Simulation summary

* Au4BaZn6(11-21) surface in P-6m2: DFT (r2SCAN) surface energy 0.84 J/m²
* Cu3Th in Pmmn: DFT (r2SCAN) volume 17.8 Å³ per atom
* Nb3Pd(111) surface in Pm-3n: DFT (r2SCAN) surface energy 2.39 J/m²
* AlLa3S7Zn in P63: hybrid DFT (HSE06) volume 23.2 Å³ per atom
* Pb8RuSn7Te16 in Cm: r2SCAN+rVV10 magnetic moment 0.00 μB per atom
* monocalcium dialuminate (CaAl4O7) in C2/c: DD-r2SCANH excess of the least direct gap over the band gap by DD-r2SCANH 0.00 eV
* Ta4MoAs4 in I4/m: DFT (PBEsol) formation energy -0.54 eV per atom
* CaGaO(BO3) in Ccc2: hybrid DFT (HSE06) calculated least direct gap 5.87 eV, calculated band gap with spin-orbit coupling 5.82 eV, density 3.24 g/cm³, energy above competing phases -8 meV/atom